Formula  Symmetry  System  Functional  Remark  Calculated bandgap energy [eV]
YCr2AlO6  R3  R3-type order, 62% pairs of dissimilar atoms  HSEsol  not the ground state  4.17